ordered Cd0.5Zn0.5O (P3m1, #156), -2.4% biaxial strain in the (0001) plane; PET-OMAD-S (machine-learned potential); strain energy per atom: 6.890 meV/atom; average of the two in-plane principal stresses (tension taken as positive): -3.303 GPa
WMoTe4 (P-3m1), +2% uniaxial strain along [0001]; rev-vdW-DF2; strain energy per atom: 1.145 meV/atom; σ_uniaxial (tensile > 0): 0.758 GPa
S3 Zr1 (P21/m, #11), +2% biaxial strain in the (001) plane, other dimensions held; MACE-MPA-0+D3(BJ) (machine-learned potential); strain energy per atom: 7.353 meV/atom; average of the two in-plane principal stresses (tension taken as positive): 2.706 GPa
NiAs-type SnCu, +2.25% uniaxial strain along [0001], other dimensions held; PBEsol (remark: doubtful); strain energy per atom: 5.567 meV/atom
ordered Ta0.5Nb0.5C (P-6m2, #187), +2.25% biaxial strain in the (10-10) plane; r2SCAN (remark: doubtful: it includes the strain energy of another functional's geometry); strain energy per atom: 12.42 meV/atom
Bi1 O7 Sb1 Y2 (Imma, #74), +3.6% shear strain between [001] and [010]; CHGNet 0.3.0 (machine-learned potential); strain energy per atom: 4.359 meV/atom; τ_shear: 2.730 GPa
Pb2 Pt3 S1 Te1 (R3m, #160), -0.5% uniaxial strain along [0001]; PET-OMAD-S (machine-learned potential) (remark: doubtful: it relaxed to a cell whose proportions differ from the given one's by over 8%); strain energy per atom: 0.074 meV/atom; σ_uniaxial (tensile > 0): -0.192 GPa
WMoO6 (P21/m), -2% biaxial strain in the (001) plane; rVV10 (remark: doubtful); strain energy per atom: 9.503 meV/atom
Ge1 Mo1 S8 Y2 (I-4m2, #119), -3% biaxial strain in the (001) plane, other dimensions held; PET-OMat-S (machine-learned potential); strain energy per atom: 16.18 meV/atom; average of the two in-plane principal stresses (tension taken as positive): -3.784 GPa
ordered In0.25Ga0.5Al0.25Sb (Cm, #8), +0.5% uniaxial strain along [100]; PBE; strain energy per atom: 0.171 meV/atom; σ_uniaxial (tensile > 0): 0.381 GPa
Ru1 Ta2 W1 (P4/mmm, #123), +3% uniaxial strain along [110], other dimensions held; PET-OMat-S (machine-learned potential); strain energy per atom: 16.79 meV/atom; σ_uniaxial (tensile > 0): 10.55 GPa
BaPbHf2O6 (P4/mmm), -3% biaxial strain in the (001) plane; LDA; strain energy per atom: 37.23 meV/atom; average of the two in-plane principal stresses (tension taken as positive): -15.39 GPa
ordered SrHf0.5Ti0.5O3 (I4/m, #87), -1.5% biaxial strain in the (001) plane, other dimensions held; PBEsol (remark: doubtful); strain energy per atom: 7.355 meV/atom
SnSi3 (P-3m1), -1.5% biaxial strain in the (10-10) plane, other dimensions held; PBEsol; strain energy per atom: 6.018 meV/atom; average of the two in-plane principal stresses (tension taken as positive): -2.883 GPa
Ruddlesden-Popper Sr2ZrO4, -1.5% biaxial strain in the (001) plane; rigid-ion Morse (force field); strain energy per atom: 7.485 meV/atom; average of the two in-plane principal stresses (tension taken as positive): -5.244 GPa
Ru2 S2 Se1 Sn1 (Pc, #7), +1% uniaxial strain along [010]; PET-MAD-S 1.6 (machine-learned potential); strain energy per atom: 1.277 meV/atom; σ_uniaxial (tensile > 0): 2.283 GPa
Mo2 Re1 S3 Se3, two-dimensional crystal, -2% biaxial strain in its plane; MACE-MPA-0 (machine-learned potential); strain energy per atom: 14.51 meV/atom; mean normal membrane stress (tension positive): -3.899 N/m
Ba2 I2 S1 (Ibam, #72), +1.5% uniaxial strain along [010]; PBE; strain energy per atom: 0.782 meV/atom; σ_uniaxial (tensile > 0): 0.363 GPa
Br1 F1 Mg1 (P63/mmc, #194), +1.2% uniaxial strain along [1-100]; CHGNet 0.3.0 (machine-learned potential); strain energy per atom: 0.076 meV/atom; σ_uniaxial (tensile > 0): 0.102 GPa
CuPt-ordered In0.5Ga0.5P (R3m, #160), +2% biaxial strain in the (0001) plane; GFN1-xTB (tight binding); strain energy per atom: 7.905 meV/atom; average of the two in-plane principal stresses (tension taken as positive): 2.558 GPa
Cu2 O2 Pb1 (C2/c, #15), +6.75% shear strain between [100] and [010]; PET-MAD-S 1.6 (machine-learned potential); strain energy per atom: 3.867 meV/atom; τ_shear: 1.252 GPa
Al4 Co2 Rh1 Ru1 (Pmm2, #25), +1.6% uniaxial strain along [010]; PET-OMat-S (machine-learned potential); strain energy per atom: 2.649 meV/atom; σ_uniaxial (tensile > 0): 4.230 GPa
Cd1 O3 Sn1 (C2/m, #12), -2.4% uniaxial strain along [010]; MACE-MPA-0 (machine-learned potential); strain energy per atom: 4.214 meV/atom; σ_uniaxial (tensile > 0): -4.028 GPa
Os1 P1 Ti1 (P-62m, #189), -3% biaxial strain in the (10-10) plane; PET-OMat-S (machine-learned potential); strain energy per atom: 34.67 meV/atom; average of the two in-plane principal stresses (tension taken as positive): -13.72 GPa